DFT results

clean ruthenium (0001) surface, MoO2Cl2 adsorbed, surface cell area 1.01 nm² by transition-state theory on optB88-vdW//r2SCAN+rVV10 (remark: not checked against measurements; the adsorbed molecule has a nearly broken bond) → Arrhenius activation energy of molecular desorption (250 °C) 2.89 eV, log10 of the rate constant of molecular desorption in s⁻¹ (150 °C) -16.6, log10 of the rate constant of molecular desorption in s⁻¹ (250 °C) -10.0, log10 of the rate constant of molecular desorption in s⁻¹ (350 °C) -5.5, log10 of the rate constant of molecular desorption in s⁻¹ (450 °C) -2.4
bare Si(100), with buckled dimers (p(2×2)), BCl3 adsorbed, 1.18 nm² cell by transition-state theory on r2SCAN+rVV10 → Arrhenius activation energy of molecular desorption (250 °C) 0.90 eV, log10 of the prefactor of molecular desorption in s⁻¹ (250 °C) 16.4, log10 of the rate constant of molecular desorption in s⁻¹ (150 °C) 5.6, log10 of the rate constant of molecular desorption in s⁻¹ (250 °C) 7.7, log10 of the rate constant of molecular desorption in s⁻¹ (350 °C) 9.1, log10 of the rate constant of molecular desorption in s⁻¹ (450 °C) 10.0
a-SiO2 with an OH site density of 4.1 sites/nm², Ge2H6 adsorbed, surface cell area 1.45 nm² by transition-state theory on rev-vdW-DF2//r2SCAN+rVV10 (remark: not checked against measurements; one patch of a glass that a learned potential made; the slab has a lower form) → Arrhenius activation energy of molecular desorption (250 °C) 0.41 eV, log10 of the rate constant of molecular desorption in s⁻¹ (150 °C) 10.8, log10 of the rate constant of molecular desorption in s⁻¹ (250 °C) 11.7, log10 of the rate constant of molecular desorption in s⁻¹ (350 °C) 12.4, log10 of the rate constant of molecular desorption in s⁻¹ (450 °C) 12.8
bare amorphous Al2O3, tetrakis(dimethylamido)hafnium adsorbed on a full inhibitor layer of (dimethylamino)trimethylsilane (bound by SiMe3(NMe2) → SiC4H12N* + CH3*; 0.9 per nm²), 1.11 nm² cell by transition-state theory on HSE06-D3(BJ)//r2SCAN+rVV10 (remark: not checked against measurements; one patch of a glass that a learned potential made; with estimated vibrations) → Arrhenius activation energy of molecular desorption (250 °C) 1.19 eV, log10 of the rate constant of molecular desorption in s⁻¹ (150 °C) 4.9, log10 of the rate constant of molecular desorption in s⁻¹ (250 °C) 7.7, log10 of the rate constant of molecular desorption in s⁻¹ (350 °C) 9.5
clean cobalt (0001) surface, acetic acid adsorbed, surface cell area 0.84 nm² by transition-state theory on r2SCAN+rVV10 → Arrhenius activation energy of molecular desorption (250 °C) 0.79 eV, log10 of the prefactor of molecular desorption in s⁻¹ (250 °C) 16.5, log10 of the rate constant of molecular desorption in s⁻¹ (150 °C) 7.0, log10 of the rate constant of molecular desorption in s⁻¹ (250 °C) 8.9, log10 of the rate constant of molecular desorption in s⁻¹ (350 °C) 10.1, log10 of the rate constant of molecular desorption in s⁻¹ (450 °C) 10.9
clean molybdenum (110) surface, Mo(CO)6 adsorbed on a full inhibitor layer of C6H6 (bound by C6H6 → C6H5* + ½ H2; 2.6 per nm²), less one molecule per cell,, surface cell area 1.54 nm² by transition-state theory on optB88-vdW//r2SCAN+rVV10 (remark: not checked against measurements; the adsorbed molecule has taken so much charge that it has all but reacted; with estimated vibrations) → Arrhenius activation energy of molecular desorption (250 °C) 4.09 eV, log10 of the rate constant of molecular desorption in s⁻¹ (150 °C) -29.6, log10 of the rate constant of molecular desorption in s⁻¹ (250 °C) -20.3, log10 of the rate constant of molecular desorption in s⁻¹ (350 °C) -14.0
a-TiO2 with an OH site density of 4.1 sites/nm², tetrakis(dimethylamido)titanium adsorbed on a full inhibitor layer of acetic acid (bound by AcOH + OH* → C2H3O2* + H2O; 4.1 per nm²), less one molecule per cell,, surface cell area 1.46 nm² by transition-state theory on HSE06-D3(BJ)//r2SCAN+rVV10 (remark: not checked against measurements; one patch of a glass that a learned potential made; with estimated vibrations) → Arrhenius activation energy of molecular desorption (250 °C) 0.90 eV, log10 of the rate constant of molecular desorption in s⁻¹ (150 °C) 8.0, log10 of the rate constant of molecular desorption in s⁻¹ (250 °C) 10.1, log10 of the rate constant of molecular desorption in s⁻¹ (350 °C) 11.5
bare W(110), MoCl5 adsorbed on a full inhibitor layer of (dimethylamino)dimethyl(octyl)silane (bound by SiMe2(nOct)(NMe2) → SiC11H26N* + CH3*; 1.3 per nm²), 1.48 nm² cell by transition-state theory on rev-vdW-DF2//r2SCAN+rVV10 (remark: not checked against measurements; the inhibitors move aside, over an unknown barrier; with estimated vibrations) → Arrhenius activation energy of molecular desorption (400 °C) 5.30 eV, log10 of the rate constant of molecular desorption in s⁻¹ (250 °C) -32.4, log10 of the rate constant of molecular desorption in s⁻¹ (400 °C) -21.0, log10 of the rate constant of molecular desorption in s⁻¹ (550 °C) -13.8
clean amorphous HfO2, MoO2Cl2 adsorbed, surface cell area 1.19 nm² by transition-state theory on optB88-vdW//r2SCAN+rVV10 (remark: not checked against measurements; one patch of a glass that a learned potential made) → Arrhenius activation energy of molecular desorption (250 °C) 2.69 eV, log10 of the rate constant of molecular desorption in s⁻¹ (150 °C) -14.1, log10 of the rate constant of molecular desorption in s⁻¹ (250 °C) -7.9, log10 of the rate constant of molecular desorption in s⁻¹ (350 °C) -3.8, log10 of the rate constant of molecular desorption in s⁻¹ (450 °C) -0.8
clean copper (111) surface, thiophene adsorbed, surface cell area 0.88 nm² by transition-state theory on r2SCAN+rVV10 → Arrhenius activation energy of molecular desorption (250 °C) 0.74 eV, log10 of the prefactor of molecular desorption in s⁻¹ (250 °C) 15.8, log10 of the rate constant of molecular desorption in s⁻¹ (150 °C) 7.0, log10 of the rate constant of molecular desorption in s⁻¹ (250 °C) 8.7, log10 of the rate constant of molecular desorption in s⁻¹ (350 °C) 9.8, log10 of the rate constant of molecular desorption in s⁻¹ (450 °C) 10.6
a-Si3N4 surface bearing 4.3 NH2 groups and 4.3 NH groups per nm², bis(cyclopentadienyl)cobalt adsorbed, surface cell area 1.16 nm² by transition-state theory on HSE06-D3(BJ)//r2SCAN+rVV10 (remark: not checked against measurements; one patch of a glass that a learned potential made; the slab has a lower form) → Arrhenius activation energy of molecular desorption (250 °C) 0.67 eV, log10 of the rate constant of molecular desorption in s⁻¹ (150 °C) 8.8, log10 of the rate constant of molecular desorption in s⁻¹ (250 °C) 10.4, log10 of the rate constant of molecular desorption in s⁻¹ (350 °C) 11.4, log10 of the rate constant of molecular desorption in s⁻¹ (450 °C) 12.1
hydroxylated monoclinic ZrO2(-111), with 4.5 bridging OH per nm², tricarbonyl(trimethylenemethane)ruthenium adsorbed on a full inhibitor layer of aniline (bound by aniline + OH* → C6H6N* + H2O; 2.3 per nm²), 1.33 nm² cell by transition-state theory on ωB97M-V//r2SCAN+rVV10 (remark: not checked against measurements; with estimated vibrations) → Arrhenius activation energy of molecular desorption (250 °C) 0.90 eV, log10 of the rate constant of molecular desorption in s⁻¹ (150 °C) 6.7, log10 of the rate constant of molecular desorption in s⁻¹ (250 °C) 8.8, log10 of the rate constant of molecular desorption in s⁻¹ (350 °C) 10.1
amorphous MoO3 slab with a surface OH density of 4.1 per nm², modeling the native oxide on molybdenum, HfCl4 adsorbed on a full inhibitor layer of 3-hexyne (bound by hexyne + H* → C6H11*; 2.7 per nm²), surface cell area 1.46 nm² by transition-state theory on rev-vdW-DF2//r2SCAN+rVV10 (remark: not checked against measurements; one patch of a glass that a learned potential made; with estimated vibrations) → Arrhenius activation energy of molecular desorption (250 °C) 0.79 eV, log10 of the rate constant of molecular desorption in s⁻¹ (150 °C) 8.4, log10 of the rate constant of molecular desorption in s⁻¹ (250 °C) 10.2, log10 of the rate constant of molecular desorption in s⁻¹ (350 °C) 11.4
clean TiN(100) surface, MoO2Cl2 adsorbed on a full inhibitor layer of trimethoxy(phenyl)silane (bound by SiPh(OMe)3 → SiC8H11O2* + CH3O*; 1.1 per nm²), less one molecule per cell,, surface cell area 1.78 nm² by transition-state theory on r2SCAN+rVV10 (remark: not checked against measurements; with estimated vibrations) → Arrhenius activation energy of molecular desorption (400 °C) 5.03 eV, log10 of the prefactor of molecular desorption in s⁻¹ (400 °C) 19.1, log10 of the rate constant of molecular desorption in s⁻¹ (250 °C) -29.4, log10 of the rate constant of molecular desorption in s⁻¹ (400 °C) -18.5, log10 of the rate constant of molecular desorption in s⁻¹ (550 °C) -11.7
a-Ta2O5 with an OH site density of 4.7 sites/nm², HfCl4 adsorbed on a full inhibitor layer of ethanol (bound by EtOH + OH* → C2H5O* + H2O; 4.7 per nm²), less one molecule per cell,, surface cell area 1.27 nm² by transition-state theory on ωB97M-V//r2SCAN+rVV10 (remark: not checked against measurements; one patch of a glass that a learned potential made; the slab has a lower form; with estimated vibrations) → Arrhenius activation energy of molecular desorption (250 °C) 1.56 eV, log10 of the rate constant of molecular desorption in s⁻¹ (150 °C) -1.1, log10 of the rate constant of molecular desorption in s⁻¹ (250 °C) 2.5, log10 of the rate constant of molecular desorption in s⁻¹ (350 °C) 4.9
bare C54-TiSi2(001), MoO2Cl2 adsorbed on a full inhibitor layer of acetic acid (bound by AcOH → C2H3O2* + H*; 3.2 per nm²), less one molecule per cell,, 1.57 nm² cell by transition-state theory on rev-vdW-DF2//r2SCAN+rVV10 (remark: not checked against measurements; its electronic state is in doubt; the slab has a lower form; with estimated vibrations) → Arrhenius activation energy of molecular desorption (400 °C) 2.60 eV, log10 of the rate constant of molecular desorption in s⁻¹ (250 °C) -7.2, log10 of the rate constant of molecular desorption in s⁻¹ (400 °C) -1.6, log10 of the rate constant of molecular desorption in s⁻¹ (550 °C) 1.9